DFT results

## Ag2SiTe2Se in Cmc2_1
r2SCAN+rVV10 results
shear elastic modulus: 13 GPa
Young's modulus: 36 GPa

## Y5AuTe4 in I4/m
r2SCAN+rVV10 results
shear elastic modulus: 35 GPa
Young's modulus: 89 GPa

## MnMgTe2 in Pna2_1
r2SCAN+rVV10 results
shear elastic modulus: 12 GPa
Young's modulus: 33 GPa

## Sr7Ba24GeO32 in R3m
r2SCAN results
shear elastic modulus: 28 GPa
Young's modulus: 75 GPa

## AlGa2AsTe3 in P222_1
r2SCAN results
shear elastic modulus: 26 GPa
Young's modulus: 64 GPa

## BiGa8As7 in F-43m
r2SCAN results
shear elastic modulus: 43 GPa
Young's modulus: 107 GPa

## PdSr3Ge3 in C2/m
r2SCAN+rVV10 results
shear elastic modulus: 30 GPa
Young's modulus: 74 GPa

## Tl2CdGeSe4 in I-42m
r2SCAN+rVV10 results
shear elastic modulus: 14 GPa
Young's modulus: 37 GPa

## ordered MgSnAs0.5P1.5 in C2
r2SCAN+rVV10 results
shear elastic modulus: 28 GPa
Young's modulus: 73 GPa

## KAg4Te3 in P4/mmm
r2SCAN results
shear elastic modulus: 9 GPa
Young's modulus: 25 GPa

## VBaN2 in Cmce
r2SCAN+rVV10 results
shear elastic modulus: 35 GPa
Young's modulus: 93 GPa

## CrAl16Ga8In7O48 in C2
r2SCAN results
shear elastic modulus: 66 GPa
Young's modulus: 168 GPa

## HfCoZn in Imma
r2SCAN results
shear elastic modulus: 73 GPa
Young's modulus: 185 GPa

## Sr2IrO4 in I41/acd
r2SCAN results
shear elastic modulus: 54 GPa
Young's modulus: 143 GPa

## Dy4Se3 in R-3m
r2SCAN+rVV10 results
shear elastic modulus: 38 GPa
Young's modulus: 97 GPa

## ordered Cd0.2Zn0.8Te0.8S0.2 in I-4
r2SCAN results
shear elastic modulus: 24 GPa
Young's modulus: 62 GPa

## CuPt2Hf in Pmmn
r2SCAN results
shear elastic modulus: 74 GPa
Young's modulus: 200 GPa

## Ir5NiSc2B2 in P4/mbm
r2SCAN results
shear elastic modulus: 84 GPa
Young's modulus: 227 GPa

## Fe3Pd4 in C2/m
r2SCAN results
shear elastic modulus: 50 GPa
Young's modulus: 138 GPa

## K2Cd3GeP4 in P-3m1
r2SCAN results
shear elastic modulus: 25 GPa
Young's modulus: 62 GPa

## SmInS3 in R3c
r2SCAN+rVV10 results
shear elastic modulus: 19 GPa
Young's modulus: 52 GPa

## Sc2NiSi in Amm2
r2SCAN+rVV10 results
shear elastic modulus: 53 GPa
Young's modulus: 135 GPa

## HfCuSiAs in P4/nmm
r2SCAN+rVV10 results
shear elastic modulus: 84 GPa
Young's modulus: 209 GPa

## W2Ba2N5 in C2/m
r2SCAN results
shear elastic modulus: 52 GPa
Young's modulus: 133 GPa